First-principles data

With r2SCAN, we obtain for the (101) surface of SrCu2(SeO3)2Cl2 (P21) (ending in CuCl over SeO) a surface energy per unit area of 0.3 J m-2.
With r2SCAN, we obtain for the (001) surface of Sc3P (Pnma) (ending in P over 3 Sc) a surface energy per unit area of 1.5 J m-2.
Calculations on tetragonal YScSb (101) (P4/nmm) (outermost layer Sb, subsurface Sc) with r2SCAN yield a surface energy per unit area of 1.3 J m-2.
With r2SCAN, we obtain for monoclinic Rb₃NpO₄(OH)₂·H₂O (011) (P2₁/c) (outermost layer RbO, subsurface a half-occupied layer of H and H) a surface energy per unit area of 0.2 J m-2.
Calculations on tetragonal Zr₈Sn (100) (I4/mmm) (outermost layer a half-occupied layer of Zr₂Sn, subsurface 3 Zr) with r2SCAN yield a surface energy per unit area of 1.8 J m-2.
Calculations on cubic LaMg₃ (100) (Fm3̄m) (outermost layer a half-occupied layer of Mg, subsurface LaMg) with r2SCAN yield a surface energy per unit area of 1.0 J m-2.
Calculations on trigonal Ba₃HfSn₂O₉ (011̄2) (P3̄m1) (outermost layer a half-occupied layer of O, subsurface BaSnO, 2 O and BaHfO) with r2SCAN yield a surface energy per unit area of 1.3 J m-2.
With r2SCAN, we obtain for Rh2O3(III)-type In₂O₃ (001) (outermost layer O, subsurface In and O) a surface energy per unit area of 1.3 J m-2.
Calculations on tetragonal PbTeO₃ (100) (P4₁) (outermost layer O, subsurface O and Pb₂Te₂) with r2SCAN yield a surface energy per unit area of 0.2 J m-2.
Calculations on hexagonal TmCuSn (213̄0) (P6₃/mmc) (outermost layer a half-occupied layer of Tm, subsurface CuSn) with r2SCAN yield a surface energy per unit area of 1.4 J m-2.
Calculations on tetragonal Ca₄SbAsO (110) (I4mm) (outermost layer a half-occupied layer of Ca, subsurface Ca₂SbAsO) with r2SCAN yield a surface energy per unit area of 0.8 J m-2.
With r2SCAN+rVV10, we obtain for the (100) surface of Er(OH)2Cl (P21/m) (ending in O over H) a surface energy per unit area of 0.6 J m-2.
With r2SCAN, we obtain for tetragonal SrMgAsF (101) (P4/nmm) (outermost layer As, subsurface MgF) a surface energy per unit area of 0.8 J m-2.
With r2SCAN, we obtain for orthorhombic CaAg (110) (Cmcm) (outermost layer Ag, subsurface Ca) a surface energy per unit area of 0.8 J m-2.
With r2SCAN+rVV10, we obtain for triclinic Nb₂Se₉ (101̄) (P1̄) (outermost layer Se, subsurface Se and Se) a surface energy per unit area of 0.2 J m-2.
With r2SCAN, we obtain for tetragonal Pd₈Ge (100) (I4/mmm) (outermost layer a half-occupied layer of Pd₂Ge, subsurface 3 Pd) a surface energy per unit area of 1.6 J m-2.